First-principles data

At the DFT-r2SCAN level, hexagonal close-packed zirconium shows a density ρ of 6.45 g/cm³, an energy relative to the most stable decomposition products of 12 meV per atom, a cohesive energy of the solid of 5.68 eV/atom and a DOS at the Fermi level of 0.76 per eV per atom. As measured, it has a density of 6.49 g/cm³ (hcp, 298 K) and a cohesive energy of 145.5 kcal/mol, or 6.309 eV per atom (α, A3, heat of sublimation at 298 K). According to DFT-r2SCAN, Hf1 Pt1 Zn2 in Cmcm has a density ρ of 12.94 g/cm³, an energy relative to the most stable decomposition products of 18 meV per atom, a cohesive energy of the solid of 4.42 eV/atom and a DOS at the Fermi level of 0.28 per eV per atom. At the DFT-r2SCAN level, epsilon-Au<sub>3</sub>In shows a density ρ of 15.93 g/cm³, an energy relative to the most stable decomposition products of 1 meV per atom, a cohesive energy of the solid of 3.31 eV/atom and a DOS at the Fermi level of 0.31 per eV per atom. At the DFT-r2SCAN level, magnesium metaborate in Pbcn shows a density ρ of 2.69 g/cm³, an energy relative to the most stable decomposition products of 69 meV per atom and a cohesive energy of the solid of 6.33 eV/atom. According to DFT-r2SCAN, Ge2 La1 Ru2 in I4/mmm has a density ρ of 8.58 g/cm³, an energy relative to the most stable decomposition products of -129 meV per atom, a cohesive energy of the solid of 5.59 eV/atom and a DOS at the Fermi level of 0.38 per eV per atom. At the DFT-r2SCAN level, NZP-type KHf<sub>2</sub>(PO<sub>4</sub>)<sub>3</sub> shows a density ρ of 4.30 g/cm³, an energy relative to the most stable decomposition products of -47 meV per atom and a cohesive energy of the solid of 6.21 eV/atom. Experiment gives it a density of 4.4 g/cm³ (single crystal, directly measured density). At the DFT-r2SCAN level, titanium silicon carbide in P6<sub>3</sub>/mmc shows a density ρ of 4.51 g/cm³, an energy relative to the most stable decomposition products of -9 meV per atom, a cohesive energy of the solid of 6.59 eV/atom and a DOS at the Fermi level of 0.36 per eV per atom. As measured, it has a density of 4.53 g/cm³ (ceramic). According to DFT-r2SCAN, Mg1 S2 Zn1 in I-42d has a density ρ of 3.03 g/cm³, an energy relative to the most stable decomposition products of 27 meV per atom and a cohesive energy of the solid of 3.58 eV/atom. At the DFT-r2SCAN level, Tl1 Zn1 Zr6 in Pm-3 shows a density ρ of 7.85 g/cm³, an energy relative to the most stable decomposition products of 18 meV per atom, a cohesive energy of the solid of 4.86 eV/atom and a DOS at the Fermi level of 0.34 per eV per atom. According to DFT-r2SCAN, Cs2HfTe3O12 in R-3m has a density ρ of 6.13 g/cm³, an energy relative to the most stable decomposition products of -105 meV per atom and a cohesive energy of the solid of 4.50 eV/atom. At the DFT-r2SCAN level, As1 Ba1 F1 Zn1 in P4/nmm shows a density ρ of 5.75 g/cm³, an energy relative to the most stable decomposition products of -25 meV per atom and a cohesive energy of the solid of 3.93 eV/atom. According to r2SCAN+rVV10, Se1 Te1 Zn2 in R3m has a density ρ of 5.55 g/cm³, an energy relative to the most stable decomposition products of 31 meV per atom and a cohesive energy of the solid of 2.79 eV/atom.